An O atom (bonded to 3 In and 1 Ga; 2.89 Å from the defect) at interstitial H (charge -1; as H on metal; nearest metals In at 1.8 Å, Zn at 2.7 Å, In at 2.9 Å, In at 3.3 Å and Ga at 3.3 Å) in amorphous In-Ga-Zn oxide (In:Ga:Zn = 10:1:1) was studied in DFT (r2SCAN) (remark: such values missed their lab check; a learned potential made the glass; the structure isn't a minimum in HSE06; usually not the lowest form at this charge), where its quadrupole coupling C_Q of ¹⁷O equals -2.41 MHz and its field-gradient asymmetry η equals 0.60.